Relaxed structures from a DFT study of interstitial H in Al2O3 (C2/m)

They can include metastable forms, forms that only their symmetry keeps from distorting, and reference structures, such as a clean host or a free molecule. Many lattices were held, and may come from another functional. Learned potentials proposed many of the starting structures, and made any amorphous part.

A supercell with the defect (40 Al, 1 H and 60 O atoms, charge +1), relaxed in r2SCAN:
101
Lattice="4.5511 -7.275 5.4425 -4.5511 -7.275 -5.4425 2.7066 0 -10.9108" pbc="T T T"
Al -1.18 -7.271 -14.742
O -0.76 -7.273 -13.039
Al -1.087 -8.718 -11.911
Al -1.055 -5.827 -11.892
O 0.756 -8.723 -11.283
O 0.757 -5.82 -11.264
O 0.757 -2.91 -11.264
O 0.754 -11.64 -11.216
O -1.23 -7.282 -10.538
Al 0.617 -10.106 -9.979
Al 0.598 -7.255 -9.9
Al 0.602 -4.365 -9.902
O 2.414 -13.079 -9.558
O 2.413 -10.2 -9.557
O 2.439 -7.274 -9.583
O 2.442 -4.365 -9.577
O 2.439 -1.455 -9.583
Al 3.39 -11.64 -9.292
Al 3.371 -8.734 -9.3
Al -2.529 -7.265 -9.295
Al 3.382 -5.82 -9.292
Al 3.382 -2.91 -9.292
O 0.294 -8.729 -8.778
O 0.276 -5.815 -8.769
O 0.276 -2.915 -8.769
O 0.232 -11.641 -8.656
O 3.786 -11.64 -7.584
O 3.791 -8.732 -7.597
O -2.128 -7.279 -7.587
O 3.786 -5.817 -7.577
O 3.786 -2.913 -7.577
Al 0.686 -8.719 -7.067
Al 0.679 -5.816 -7.062
Al 0.678 -2.915 -7.062
Al 0.784 -11.64 -6.887
O 1.654 -13.122 -6.769
O 1.654 -10.159 -6.769
O 1.627 -7.267 -6.776
O 1.623 -4.365 -6.769
O 1.627 -1.464 -6.776
Al -2.433 -8.735 -6.455
Al 3.464 -7.287 -6.469
Al 3.496 -10.178 -6.45
Al -2.442 -5.824 -6.445
Al 3.455 -4.365 -6.448
O -0.603 -11.64 -5.797
O -0.611 -8.739 -5.827
O 5.307 -7.281 -5.841
O -0.613 -5.824 -5.816
O -0.613 -2.905 -5.816
O 3.312 -11.64 -5.093
O 3.321 -8.723 -5.095
O -2.604 -7.273 -5.088
O 3.321 -5.804 -5.059
O 3.321 -2.926 -5.059
Al 5.149 -8.749 -4.458
Al -0.779 -7.277 -4.461
Al 5.17 -5.899 -4.537
Al -0.78 -4.364 -4.459
Al -0.768 -10.183 -4.44
O 1.08 -13.083 -4.134
O 1.08 -10.195 -4.135
O 1.061 -7.298 -4.143
O 1.059 -4.364 -4.147
O 1.062 -1.431 -4.143
Al 2.022 -8.739 -3.852
Al 1.963 -5.838 -3.868
Al 1.964 -2.891 -3.867
Al 2.034 -11.639 -3.826
O -1.09 -11.64 -3.305
O -1.087 -8.731 -3.323
O 4.845 -7.276 -3.336
O -1.082 -5.821 -3.321
O -1.082 -2.908 -3.321
H 3.822 -4.375 -3.059
O 2.448 -5.786 -2.173
O 2.447 -2.941 -2.171
O 2.425 -11.639 -2.125
O 2.424 -8.725 -2.145
Al -0.674 -11.64 -1.599
Al -0.655 -8.72 -1.627
Al 5.237 -7.287 -1.625
Al -0.672 -5.818 -1.615
Al -0.672 -2.912 -1.615
O 0.262 -13.097 -1.314
O 0.262 -10.182 -1.315
O 0.282 -7.264 -1.338
O 0.268 -4.365 -1.331
O 0.281 -1.465 -1.338
Al 2.109 -10.18 -1.002
Al 2.119 -7.269 -1.013
Al 2.09 -4.364 -0.984
O 3.94 -7.265 -0.384
O 1.956 -5.815 0.348
O 1.957 -2.915 0.349
O 1.95 -11.64 0.361
O 1.947 -8.732 0.355
Al 3.772 -8.728 0.981
Al 3.783 -5.821 1.002
O 3.465 -7.274 2.119
Al 3.896 -7.285 3.816

A supercell with the defect (40 Al, 1 H and 60 O atoms, charge +1), relaxed in HSE06:
101
Lattice="4.5511 -7.275 5.4425 -4.5511 -7.275 -5.4425 2.7066 0 -10.9108" pbc="T T T"
Al -1.182 -7.271 -14.742
O -0.764 -7.272 -13.039
Al -1.088 -8.718 -11.912
Al -1.055 -5.827 -11.892
O 0.756 -8.724 -11.286
O 0.756 -5.82 -11.266
O 0.756 -2.91 -11.266
O 0.753 -11.64 -11.217
O -1.229 -7.282 -10.535
Al 0.618 -10.105 -9.981
Al 0.599 -7.255 -9.9
Al 0.602 -4.365 -9.901
O 2.414 -13.079 -9.559
O 2.413 -10.201 -9.559
O 2.44 -7.274 -9.584
O 2.443 -4.365 -9.578
O 2.44 -1.456 -9.584
Al 3.388 -11.64 -9.292
Al 3.369 -8.734 -9.3
Al -2.531 -7.265 -9.295
Al 3.38 -5.82 -9.292
Al 3.38 -2.91 -9.292
O 0.299 -8.729 -8.78
O 0.28 -5.815 -8.769
O 0.28 -2.915 -8.769
O 0.231 -11.641 -8.653
O 3.781 -11.64 -7.584
O 3.786 -8.732 -7.596
O -2.132 -7.279 -7.587
O 3.782 -5.817 -7.577
O 3.782 -2.913 -7.576
Al 0.687 -8.719 -7.068
Al 0.68 -5.816 -7.063
Al 0.68 -2.914 -7.063
Al 0.785 -11.64 -6.884
O 1.653 -13.122 -6.767
O 1.653 -10.159 -6.768
O 1.626 -7.267 -6.776
O 1.622 -4.365 -6.769
O 1.626 -1.463 -6.776
Al 3.496 -10.178 -6.45
Al -2.433 -8.736 -6.455
Al 3.463 -7.287 -6.47
Al -2.442 -5.825 -6.444
Al 3.454 -4.365 -6.448
O -0.603 -11.64 -5.797
O -0.612 -8.739 -5.83
O 5.307 -7.281 -5.844
O -0.613 -5.824 -5.818
O -0.614 -2.905 -5.819
O 3.312 -11.64 -5.091
O 3.322 -8.723 -5.093
O -2.603 -7.273 -5.085
O 3.321 -5.804 -5.057
O 3.322 -2.926 -5.057
Al 5.15 -8.75 -4.458
Al -0.778 -7.277 -4.461
Al 5.17 -5.901 -4.539
Al -0.779 -4.364 -4.458
Al -0.768 -10.184 -4.439
O 1.082 -13.084 -4.135
O 1.082 -10.195 -4.135
O 1.063 -7.297 -4.144
O 1.06 -4.364 -4.148
O 1.063 -1.432 -4.144
Al 2.02 -8.739 -3.852
Al 1.962 -5.837 -3.867
Al 1.963 -2.892 -3.866
Al 2.032 -11.639 -3.825
O -1.086 -11.64 -3.304
O -1.082 -8.731 -3.325
O 4.85 -7.276 -3.338
O -1.076 -5.821 -3.321
O -1.077 -2.908 -3.321
H 3.824 -4.373 -3.059
O 2.444 -5.786 -2.171
O 2.443 -2.942 -2.17
O 2.421 -11.639 -2.124
O 2.419 -8.725 -2.144
Al -0.671 -11.64 -1.599
Al -0.652 -8.72 -1.628
Al 5.238 -7.286 -1.626
Al -0.67 -5.818 -1.616
Al -0.67 -2.912 -1.616
O 0.261 -13.097 -1.313
O 0.261 -10.182 -1.314
O 0.281 -7.264 -1.337
O 0.267 -4.365 -1.33
O 0.28 -1.465 -1.337
Al 2.109 -10.18 -1.002
Al 2.119 -7.268 -1.013
Al 2.09 -4.364 -0.984
O 3.939 -7.265 -0.387
O 1.951 -11.64 0.364
O 1.948 -8.732 0.358
O 1.957 -5.814 0.351
O 1.957 -2.915 0.352
Al 3.773 -8.728 0.981
Al 3.784 -5.82 1.003
O 3.47 -7.273 2.118
Al 3.899 -7.284 3.815

A supercell with the defect (40 Al, 1 H and 60 O atoms, charge +1), relaxed in PBEsol:
101
Lattice="4.5511 -7.275 5.4425 -4.5511 -7.275 -5.4425 2.7066 0 -10.9108" pbc="T T T"
Al -1.175 -7.271 -14.74
O -0.738 -7.274 -13.036
Al -1.083 -8.72 -11.909
Al -1.05 -5.828 -11.892
O 0.759 -8.721 -11.274
O 0.76 -5.82 -11.256
O 0.76 -2.91 -11.255
O 0.755 -11.64 -11.204
O -1.23 -7.282 -10.545
Al 0.615 -10.111 -9.971
Al 0.598 -7.257 -9.901
Al 0.602 -4.365 -9.903
O 2.411 -13.078 -9.551
O 2.411 -10.201 -9.551
O 2.437 -7.274 -9.58
O 2.441 -4.365 -9.574
O 2.437 -1.456 -9.58
Al 3.397 -11.64 -9.289
Al 3.376 -8.734 -9.297
Al -2.524 -7.264 -9.294
Al 3.389 -5.82 -9.289
Al 3.389 -2.909 -9.289
O 0.276 -8.729 -8.779
O 0.256 -5.815 -8.772
O 0.256 -2.915 -8.772
O 0.218 -11.641 -8.653
O 3.808 -11.64 -7.581
O 3.813 -8.731 -7.594
O -2.109 -7.279 -7.586
O 3.808 -5.816 -7.573
O 3.808 -2.914 -7.573
Al 0.683 -8.717 -7.068
Al 0.673 -5.815 -7.065
Al 0.673 -2.915 -7.065
Al 0.788 -11.64 -6.884
O 1.662 -13.126 -6.772
O 1.662 -10.155 -6.772
O 1.632 -7.265 -6.778
O 1.627 -4.365 -6.773
O 1.632 -1.466 -6.778
Al -2.43 -8.737 -6.457
Al 3.468 -7.285 -6.467
Al 3.501 -10.178 -6.449
Al -2.442 -5.825 -6.446
Al 3.458 -4.365 -6.446
O -0.603 -11.64 -5.792
O -0.61 -8.741 -5.82
O 5.31 -7.284 -5.831
O -0.613 -5.825 -5.809
O -0.613 -2.904 -5.809
O 3.311 -11.64 -5.103
O 3.321 -8.722 -5.102
O -2.607 -7.274 -5.098
O 3.319 -5.804 -5.066
O 3.319 -2.926 -5.066
Al 5.149 -8.747 -4.459
Al -0.784 -7.278 -4.463
Al 5.167 -5.894 -4.528
Al -0.784 -4.364 -4.462
Al -0.77 -10.184 -4.442
O 1.077 -13.082 -4.133
O 1.077 -10.196 -4.133
O 1.055 -7.301 -4.141
O 1.052 -4.364 -4.147
O 1.056 -1.428 -4.142
Al 2.027 -8.74 -3.851
Al 1.963 -5.839 -3.87
Al 1.964 -2.89 -3.869
Al 2.041 -11.639 -3.825
O -1.112 -11.64 -3.309
O -1.109 -8.732 -3.327
O 4.827 -7.276 -3.336
O -1.104 -5.822 -3.326
O -1.103 -2.908 -3.325
H 3.794 -4.374 -3.033
O 2.468 -5.783 -2.175
O 2.467 -2.945 -2.174
O 2.446 -11.639 -2.123
O 2.443 -8.725 -2.143
Al -0.682 -11.64 -1.601
Al -0.661 -8.719 -1.63
Al 5.234 -7.288 -1.625
Al -0.678 -5.818 -1.62
Al -0.677 -2.913 -1.619
O 0.264 -13.096 -1.318
O 0.264 -10.183 -1.318
O 0.286 -7.263 -1.345
O 0.271 -4.365 -1.336
O 0.285 -1.466 -1.344
Al 2.109 -10.18 -1.003
Al 2.121 -7.267 -1.014
Al 2.092 -4.364 -0.986
O 3.941 -7.264 -0.377
O 1.944 -8.73 0.345
O 1.955 -5.815 0.338
O 1.954 -2.914 0.338
O 1.947 -11.64 0.35
Al 3.768 -8.727 0.98
Al 3.781 -5.82 1.001
O 3.443 -7.273 2.116
Al 3.891 -7.285 3.814

A supercell with the defect (40 Al, 1 H and 60 O atoms, charge +1), relaxed in RPBE:
101
Lattice="4.5511 -7.275 5.4425 -4.5511 -7.275 -5.4425 2.7066 0 -10.9108" pbc="T T T"
Al -1.174 -7.271 -14.74
O -0.723 -7.274 -13.041
Al -1.079 -8.72 -11.913
Al -1.045 -5.828 -11.896
O 0.764 -8.721 -11.273
O 0.765 -5.82 -11.254
O 0.765 -2.91 -11.253
O 0.76 -11.64 -11.203
O -1.234 -7.283 -10.546
Al 0.613 -10.109 -9.969
Al 0.594 -7.257 -9.895
Al 0.598 -4.365 -9.897
O 2.435 -7.273 -9.574
O 2.438 -4.365 -9.568
O 2.435 -1.456 -9.574
O 2.41 -13.079 -9.548
O 2.41 -10.201 -9.547
Al 3.397 -11.64 -9.289
Al 3.377 -8.734 -9.297
Al -2.525 -7.264 -9.294
Al 3.389 -5.82 -9.289
Al 3.389 -2.91 -9.289
O 0.262 -8.73 -8.774
O 0.241 -5.815 -8.766
O 0.241 -2.915 -8.767
O 0.216 -11.641 -8.649
O 3.822 -11.64 -7.586
O 3.828 -8.731 -7.598
O -2.094 -7.279 -7.591
O 3.823 -5.816 -7.577
O 3.823 -2.914 -7.578
Al 0.683 -8.717 -7.068
Al 0.674 -5.815 -7.065
Al 0.673 -2.915 -7.065
Al 0.79 -11.64 -6.881
O 1.665 -13.126 -6.777
O 1.665 -10.154 -6.777
O 1.635 -7.265 -6.783
O 1.629 -4.365 -6.777
O 1.634 -1.466 -6.783
Al 3.506 -10.177 -6.454
Al -2.428 -8.736 -6.461
Al 3.472 -7.285 -6.471
Al -2.438 -5.824 -6.451
Al 3.462 -4.365 -6.45
O -0.599 -11.64 -5.792
O -0.606 -8.741 -5.819
O 5.315 -7.284 -5.83
O -0.608 -5.825 -5.808
O -0.608 -2.904 -5.808
O 3.306 -11.64 -5.104
O 3.316 -8.722 -5.103
O -2.612 -7.274 -5.1
O 3.316 -5.804 -5.066
O 3.316 -2.926 -5.066
Al 5.145 -8.748 -4.453
Al -0.788 -7.278 -4.459
Al 5.165 -5.896 -4.526
Al -0.789 -4.365 -4.457
Al -0.775 -10.184 -4.438
O 1.074 -13.082 -4.128
O 1.073 -10.196 -4.128
O 1.053 -7.301 -4.137
O 1.049 -4.364 -4.142
O 1.053 -1.428 -4.137
Al 2.027 -8.74 -3.852
Al 1.963 -5.839 -3.869
Al 1.964 -2.89 -3.869
Al 2.04 -11.639 -3.825
O -1.127 -11.64 -3.304
O -1.124 -8.732 -3.323
O 4.813 -7.275 -3.331
O -1.119 -5.822 -3.321
O -1.119 -2.908 -3.32
H 3.801 -4.372 -3.037
O 2.477 -5.786 -2.178
O 2.476 -2.942 -2.178
O 2.461 -11.639 -2.128
O 2.457 -8.725 -2.148
Al -0.683 -11.639 -1.602
Al -0.661 -8.72 -1.63
Al 5.234 -7.289 -1.625
Al -0.678 -5.818 -1.62
Al -0.678 -2.912 -1.619
O 0.266 -13.096 -1.325
O 0.266 -10.183 -1.324
O 0.287 -7.264 -1.349
O 0.272 -4.365 -1.341
O 0.286 -1.466 -1.348
Al 2.113 -10.18 -1.008
Al 2.124 -7.268 -1.019
Al 2.094 -4.364 -0.991
O 3.945 -7.264 -0.376
O 1.942 -11.64 0.349
O 1.939 -8.73 0.343
O 1.949 -5.815 0.337
O 1.949 -2.914 0.337
Al 3.763 -8.727 0.984
Al 3.776 -5.82 1.005
O 3.428 -7.273 2.12
Al 3.891 -7.285 3.813
